Simulation summary

NbZrO4 (P-4m2)
functional: GGA-PBEsol
volume: 10.6 Å³ per atom